DFT results

| Crystal | Space group | System | Functional | Electron affinity [eV] |
|---|---|---|---|---|
| Se6 Sn2 Te1 | - | nanosheet | r²SCAN+D3(BJ) | 5.03 |
| Hf3PtS8 | - | neutral Pt-on-Hf antisite (site 1 of 2) in a sheet, 36-atom cell | PBEsol | 4.99 |
| (11-20)-oriented Ga2 In2 P1 Sb3 surface | P3m1 | thickness t = 10.8 Å | PBEsol | 3.93 |
| (11-20)-oriented Al2 N4 Sc1 Y1 surface | R3m | thickness t = 7.8 Å | vdW-DF3-opt1 | 2.74 |